Q: What does r2SCAN+rVV10 give for MoOCl4 adsorbed on amorphous HfO2 with 6.7 OH per nm² (1.19 nm² cell) (remark: includes a rearrangement of the surface; one patch of a glass that a learned potential made)?
A: The ΔS_ads (harmonic, 250 °C, 1 bar) is -189 J/(mol K).